crystal  space group  system  method  remark  result
SnPb7S2Se2Te4  #107  -  r2SCAN  doubtful: it includes the strain energy of another functional's geometry  energy of mixing from Pb4SSeTe2 and Sn4SSeTe2 in the P4mm structure -2.897 meV/atom
(001)-oriented Y3Cu2Zn4 surface  #12  d_slab = 7.6 Å  WC  doubtful: it includes the strain energy of another functional's geometry  surface energy 1.3 J/m2
C15 NbCo2  -  Ca replacing Nb, 1-in-8 replacement  PBEsol  -  density of states within about 0.4 eV of the Fermi level 1.422 states/eV per atom
Ti5TaAl2C4  #164  neutral C vacancy (next to 6 Ti), periodic cell with 48 atoms  AM05  -  density of states within about 0.4 eV of the Fermi level 0.403 states/eV per atom
(001)-oriented IrNi2 surface  #139  d_slab = 15.4 Å  HSE12  -  work function 4.7 eV
(100)-oriented MgTiO3 surface  #2  d_slab = 20.1 Å  r2SCAN+rVV10  -  ionization potential 5.8 eV
Nb3CN2  #36  -  revTPSS  -  density of states within about 0.4 eV of the Fermi level 0.346 states/eV per atom
CuCd2GaTe3S  #8  -  HSE06  -  calculated band gap 1.4 eV
(10-10)-oriented SrNi3Ge2 surface  #194  d_slab = 3.5 Å  HISS  -  work function 4.5 eV
(101)-oriented Hf4FeGa surface  #124  d_slab = 8.3 Å  MACE-MPA-0 (machine-learned potential)  -  surface energy 1.8 J/m2
LaFe2Si  R3m  (11-20) surface, 3.9 Å film  HSE12s  -  magnetic moment 1.3 μB/atom
In2GaP2As  #8  -  PET-OMAD-S+D3(BJ) (machine-learned potential)  without LO-TO splitting  highest zone-center phonon 360 cm-1
YAlO2S  #99  -  r2SCAN+rVV10  -  formation energy -3.1 eV/atom
Zn3Al2Sn3N8  #81  Ge replacing Al (site 2 of 2), 1-in-4 replacement  MACE-MPA-0 (machine-learned potential)  -  substitution energy 1.9 eV
ordered Sn0.6Si0.1Ge0.3  #160  -  PBEsol  -  formation energy 0.1 eV/atom
La2PdZnAs2O2  P-4m2  Sn substituting for As, 1 in 8  HSE06  -  substitution energy 0.3 eV